First-principles data

Calculations on MgYZnGe2 (space group P3m1) with r2SCAN+SOC yield a formation enthalpy of -0.49 eV/atom.
With DFT (LDA), we obtain for N3O2SSc6 (space group C2/m) (remark: doubtful: it includes the strain energy of another functional's geometry) a formation enthalpy of -2.63 eV/atom.
Calculations on AlLa2OSr (space group P4/mmm) with r2SCAN+D4 yield a formation enthalpy of -1.39 eV/atom.
With hybrid DFT (HSE06), we obtain for BaCaS4 (space group P2/c) a formation enthalpy of -1.49 eV/atom.
With SG4, we obtain for InMg5Pd (space group P4/mmm) a formation enthalpy of -0.25 eV/atom.
With DFT-PBEsol, we obtain for AsFrNa2Te4 (space group I-42m) a formation enthalpy of -0.45 eV/atom.
Calculations on Ag2CS3 (space group P21/m) with HSE06+D3(BJ) yield a formation enthalpy of 0.07 eV/atom.
Measurements on AgGaS2 (I-42d) find a formation enthalpy of -302.8 kJ/mol (298 K, EMF). Calculations on chalcopyrite AgGaS2 (space group I-42d) with DFT-PBEsol yield a formation enthalpy of -0.53 eV/atom.
Calculations on Lu2S3 (space group P21/m) with r2SCAN+D3(BJ) (remark: doubtful: it includes the strain energy of another functional's geometry) yield a formation enthalpy of -2.34 eV/atom.
Calculations on AlTi4 (space group I4/m) with DFT (r2SCAN) yield a formation enthalpy of -0.19 eV/atom.
Calculations on AuCuGa2Te4 (space group I-42m) with DFT (r2SCAN) yield a formation enthalpy of -0.29 eV/atom.
Calculations on thortveitite-type In2O7Si2 with SevenNet-l3i5 (machine-learned potential) yield a formation enthalpy of -2.25 eV/atom.
With optB88-vdW, we obtain for BeHg3S3Te (space group R3m) a formation enthalpy of -0.33 eV/atom.
Calculations on C2GeSi7 (space group Imm2) with MS2 (remark: doubtful: it includes the strain energy of another functional's geometry) yield a formation enthalpy of 0.31 eV/atom.
Calculations on MoP4TaZr2 (space group Pmm2) with AM05 yield a formation enthalpy of -1.05 eV/atom.
With hybrid DFT (HSE06), we obtain for OSiSr3 (space group Imma) a formation enthalpy of -1.37 eV/atom.